We ran r2SCAN+rVV10 on the ligand transfer F* + SiFCl3 → Cl* + SiF2Cl2, which hands Cl to a top Zn atom (originally bonded to 4 F and 1 O) on fluorinated wurtzite ZnO(10-10), with 11.9 F per nm² (1.34 nm² cell) (remark: the surface is metastable, as it has a lower form) and found that its r(Cl-Zn) at the TS, bond formed is 2.60 Å, its r(Si-F) at the TS, bond formed is 1.76 Å, its Si-Cl separation at the saddle point (bond broken in the reaction) is 2.25 Å, its F-Zn separation at the saddle point (bond broken in the reaction) is 2.13 Å and its lower bound on the magnitude of the transition-state imaginary frequency is 55 cm^-1.